DFT results

[ωB97M-V//ωB97X-D3(BJ)] gas-phase dissociative electron attachment e⁻ + dmamp → (CH3)2NCH2C(CH3)2⁻ + O, parent molecule: 1-dimethylamino-2-methyl-2-propoxyl radical (remark: not checked against measurements): 0 K thermochemical limit for the reaction = 3.86 eV
[B2GP-PLYP-D3(BJ)//ωB97X-D3(BJ)] gas-phase dissociative electron attachment e⁻ + ZnMe2(py) → ZnMe(py) + CH3⁻, py: pyridine (remark: not checked against measurements): 0 K thermochemical limit for the reaction = 3.07 eV
[CCSD(T)//ωB97X-D3(BJ)] dissociative electron attachment to gas-phase SiHFClI yielding F⁻ and SiHClI (remark: not checked against measurements): 0 K thermochemical limit for the reaction = 3.17 eV
[CCSD(T)//ωB97X-D3(BJ)] gas-phase dissociative ionization e⁻ + BEtCl → BEt⁺ (rearranged) + Cl + 2 e⁻ (remark: not checked against measurements): 0 K thermochemical limit for the reaction = 12.62 eV
[PBE0-D3(BJ)//ωB97X-D3(BJ)] gas-phase dissociative electron attachment e⁻ + BMe2(NSi2H6) → BMe2⁻ + NSi2H6 (remark: not checked against measurements): 0 K thermochemical limit for the reaction = 5.70 eV
[PBE0-D3(BJ)//ωB97X-D3(BJ)] electron-impact ion-pair formation from gas-phase GaF3(CO) producing GaF3⁻ and CO⁺ (remark: not checked against measurements): 0 K thermochemical limit for the reaction = 12.62 eV
[ωB97M-V//ωB97X-D3(BJ)] dissociative attachment (e + Mg(SH) → SH⁻ + Mg, gas phase) (remark: not checked against measurements): 0 K thermochemical limit for the reaction = -0.44 eV
[r²SCAN-D4//ωB97X-D3(BJ)] SiH(NH2)⁺ formation from gas-phase SiH2(NH2) (e⁻ + SiH2(NH2) → SiH(NH2)⁺ + H + 2e⁻) (remark: not checked against measurements): 0 K thermochemical limit for the reaction = 10.63 eV
[PBE0-D3(BJ)//ωB97X-D3(BJ)] dipolar dissociation (DD) channel e⁻ + SOF → O⁻ + [SF]⁺ + e⁻ (gas phase) (remark: not checked against measurements): 0 K thermochemical limit for the reaction = 14.12 eV
[CCSD(T)//ωB97X-D3(BJ)] reaction SeH(SH)(g) + e⁻ → Se(SH)⁻(g) + H(g) (remark: not checked against measurements): 0 K thermochemical limit for the reaction = 0.88 eV
[B2GP-PLYP-D3(BJ)//ωB97X-D3(BJ)] the gas-phase dissociative electron attachment e⁻ + Ir(MeCp)(chd) → Ir(MeCp)⁻ + chd, chd: 1,3-cyclohexadiene (remark: not checked against measurements): 0 K thermochemical limit for the reaction = 4.15 eV
[CCSD(T)//ωB97X-D3(BJ)] dipolar dissociation (DD) channel e⁻ + SiFI2 → F⁻ + [SiI2]⁺ + e⁻ (gas phase) (remark: not checked against measurements): 0 K thermochemical limit for the reaction = 10.02 eV
[B2GP-PLYP-D3(BJ)//ωB97X-D3(BJ)] the gas-phase dissociative ionization e⁻ + ZnMe(NMe2) → Zn(NMe2) + CH3⁺ + 2 e⁻ (remark: not checked against measurements): 0 K thermochemical limit for the reaction = 12.93 eV
[B2GP-PLYP-D3(BJ)//ωB97X-D3(BJ)] gas-phase dissociative ionization e⁻ + Mg(NEtMe)(OH) → Mg(NEtMe) + OH⁺ + 2 e⁻ (remark: not checked against measurements): 0 K thermochemical limit for the reaction = 17.60 eV
[CCSD(T)//ωB97X-D3(BJ)] IrBr2⁺ formation from gas-phase IrClBr2 (e⁻ + IrClBr2 → IrBr2⁺ + Cl + 2e⁻) (remark: not checked against measurements; a ground state's spin is unsure): 0 K thermochemical limit for the reaction = 12.15 eV
[CCSD(T)//ωB97X-D3(BJ)] gas-phase dissociative ionization e⁻ + MgCl(OEt) → Mg(OEt)⁺ + Cl + 2 e⁻ (remark: not checked against measurements): 0 K thermochemical limit for the reaction = 12.08 eV
[PBE0-D3(BJ)//ωB97X-D3(BJ)] gas-phase ion-pair formation e⁻ + Ga(OiPr)2 → Ga(OiPr)⁺ + OiPr⁻ + e⁻ (remark: not checked against measurements): 0 K thermochemical limit for the reaction = 8.58 eV
[PBE0-D3(BJ)//ωB97X-D3(BJ)] the gas-phase dissociative electron attachment e⁻ + ZnMe(OiPr) → ZnMe⁻ + OiPr (remark: not checked against measurements): 0 K thermochemical limit for the reaction = 2.87 eV
[r²SCAN-D4//ωB97X-D3(BJ)] the gas-phase dissociative electron attachment e⁻ + Ir(O)H2 → IrH2⁻ + O (remark: not checked against measurements; a ground state's spin is unsure): 0 K thermochemical limit for the reaction = 4.04 eV
[ωB97M-V//ωB97X-D3(BJ)] gas-phase dissociative electron attachment e⁻ + Y(vinyl)Cl2 → YCl2 + C2H3⁻ (remark: not checked against measurements): 0 K thermochemical limit for the reaction = 2.89 eV
[CCSD(T)//ωB97X-D3(BJ)] dissociative electron attachment to gas-phase H2NCH2CH2NH2 yielding H⁻ and NH2CH2CH2NH, parent molecule: ethylenediamine (remark: not checked against measurements): 0 K thermochemical limit for the reaction = 3.48 eV
[CCSD(T)//ωB97X-D3(BJ)] dissociative ionization of gaseous GeFI3 into GeFI2 + I⁺ + 2 e⁻ by electron impact (remark: not checked against measurements): 0 K thermochemical limit for the reaction = 12.65 eV
[ωB97M-V//ωB97X-D3(BJ)] gas-phase dissociative ionization e⁻ + MoCp2F → MoCpF + Cp⁺ + 2 e⁻ (remark: not checked against measurements): 0 K thermochemical limit for the reaction = 11.73 eV
[ωB97M-V//ωB97X-D3(BJ)] gas-phase ion-pair formation e⁻ + SH(NEtMe) → S(NEtMe)⁺ + H⁻ + e⁻ (remark: not checked against measurements): 0 K thermochemical limit for the reaction = 9.71 eV